Simulation summary

GW (G0W0 from HSE06) run on La2SSeH2 [P-3m1, No. 164] finished: calculated band gap = 3.49 eV